Calculated properties

1. Co (0001) on a Sr-terminated SrZrO3 (101) substrate: r2SCAN+rVV10 with HSE06 band edges Schottky barrier height for electrons 1.64 eV
2. PtTe/1L-h-BN contact: r2SCAN+rVV10 with HSE06 band edges Schottky barrier height for electrons 3.525 eV, Schottky barrier height for holes 2.096 eV
3. TiTe2/1L-HfS2 contact: r2SCAN+rVV10 with HSE06 band edges (remark: this method failed a lab check: a barrier's change between two contacts, against spectra) Schottky barrier height for electrons 0.291 eV, Schottky barrier height for holes 1.762 eV
4. Im-3m Nb(111) on P-1 In4Sn3O12(001): r2SCAN+rVV10 with HSE06 band edges (remark: this method failed a lab check: a barrier's change between two metals on one substrate) Schottky barrier height for electrons -0.80 eV, Schottky barrier height for holes 3.58 eV